{"compound": "monoclinic Sc4Te4Se", "space_group": "C2/m", "system": "(1 1 0) surface, 15.1 Å film", "method": "LDA", "workfunction [eV]": 3.94}
{"compound": "Ni4ZnO5", "system": "thin film exposing the (001) face, about 7 Å thick ({110} on the underlying cubic axes), with Fe for the outermost Ni", "method": "r²SCAN", "workfunction [eV]": 3.66}
{"compound": "rhombohedral AgSb2Te4", "space_group": "R-3m", "system": "ultrathin sheet, 1 layer", "method": "optB88-vdW", "workfunction [eV]": 5.03}
{"compound": "Sr2PtNiO6", "space_group": "R-3", "system": "(11-20) surface, 11.1 Å film", "method": "LDA", "workfunction [eV]": 5.36}
{"compound": "TaW2Mo8", "space_group": "C2/m", "system": "(100) surface, 11.2 Å film", "method": "r2SCAN+SOC", "workfunction [eV]": 3.93}
{"compound": "tetragonal IrRhGe4", "space_group": "I41/amd", "system": "(1 0 0) surface, 8.3 Å film", "method": "r²SCAN", "workfunction [eV]": 4.73}
{"compound": "tetragonal Zr2Ta3C5", "space_group": "I4/mmm", "system": "(1 1 0) surface, 9.1 Å film", "method": "GGA-PBEsol", "workfunction [eV]": 3.57}
{"compound": "orthorhombic PtNi4CuAl4", "space_group": "Amm2", "system": "(0 1 0) surface, 3.8 Å film", "method": "GGA-PBEsol", "workfunction [eV]": 4.70}
{"compound": "Zr6C2O", "space_group": "Pnnm", "system": "(010) surface, 5.6 Å film", "method": "r²SCAN", "workfunction [eV]": 3.01}
{"compound": "trigonal V3WAl2C2", "space_group": "P3m1", "system": "(11-20) surface, 4.4 Å film", "method": "r2SCAN+SOC", "workfunction [eV]": 4.05}
{"compound": "Fe3SnGe", "system": "thin film exposing the (10-11) face, about 8 Å thick (on the ordered crystal's own axes), with Os for the outermost Fe", "method": "GGA-PBEsol", "workfunction [eV]": 4.64}
{"compound": "Co3PdNi2", "space_group": "P4/mmm", "system": "(101) surface, 4.9 Å film", "method": "r²SCAN", "workfunction [eV]": 4.63}
{"compound": "Bi2SbTe", "space_group": "R-3m", "system": "(10-10) surface, 4.0 Å film", "method": "r²SCAN", "workfunction [eV]": 4.67}
{"compound": "orthorhombic MgY3Pd2CuAl2", "space_group": "Amm2", "system": "(0 1 0) surface, 12.3 Å film", "method": "r2SCAN+rVV10", "workfunction [eV]": 3.01}
{"compound": "tetragonal LuCo2Ge2", "space_group": "I4/mmm", "system": "(1 0 0) surface, 7.7 Å film", "method": "MS-B86bl", "workfunction [eV]": 4.16}
{"compound": "SrPtAl2", "space_group": "R-3m", "system": "(11-20) surface, 10.8 Å film", "method": "r²SCAN", "workfunction [eV]": 3.66}